DFT results

BaLaHOF2 (P4/nmm) | DFT-HSE06 | calculated band gap: 3.51 eV
SnTl2O3 (Cmcm) | DFT-r2SCAN | volume: 18.5 Å3/atom
RbSc3O5 (R32) | DFT-r2SCAN | net magnetization: 0.00 Bohr magnetons per atom
MgWN2 (P63/mmc), interstitial H | r2SCAN, against HSE06's band edges | depth of the donor charge transition level from the CBM: 0.51 eV | deepest defect transition level, from the nearer of the VBM and CBM: 0.51 eV | formation energy of interstitial H⁺ with the Fermi level at the valence band maximum: 2.75 eV
Sn2Ti (P6222), (11-21) surface plane | RPBE | RPBE molecular adsorption energy of N2: -0.59 eV
NbZr2Ge2 (Immm) | DFT-r2SCAN | calculated band gap: 0.00 eV
Nb15MnLaBa7O48 (P1) | DFT-r2SCAN | K_0: 101 GPa
In15BeAs15Te (Cm) | HSEsol | net magnetization: 0.00 Bohr magnetons per atom
CsZr4N5 (R3m) | r2SCAN+rVV10 | K_0: 169 GPa
Li3GeBO5 (Pna21) | DFT-r2SCAN | formation energy per atom: -2.26 eV atom⁻¹
ordered CoSb1.5As1.5 (R-3), (10-11) surface plane | DFT-r2SCAN (remark: on (10−11), nearest to Co and Sb) | kinetic barrier to dissociative adsorption of H2 gas with the r2SCAN meta-GGA: 0.19 eV
Be4ZrLa2 (R-3m) | r2SCAN+rVV10 | formation energy per atom: -0.07 eV atom⁻¹